compound	functional	remark	distance of closest approach between Si atoms [angstrom]
Σ99 (557)[1-10] symmetric tilt grain boundary in diamond-cubic Si	r²SCAN	a lower structure may exist; may depend on the cell's size	2.29